Calculated properties

With PBE+D3(BJ)-ATM, we obtain for the barium hafnium zirconium oxide Ba$_{2}$HfZrO$_{6}$ in P4/mmm, tetragonal an arithmetic mean of the Voigt and Reuss shear moduli of 98.59 GPa, an E$_{VRH}$ of 244.8 GPa, an elastic stiffness coefficient c$_{11}$ of 314.2 GPa, an elastic stiffness coefficient c$_{12}$ of 79.60 GPa and an elastic stiffness coefficient c$_{13}$ of 79.59 GPa.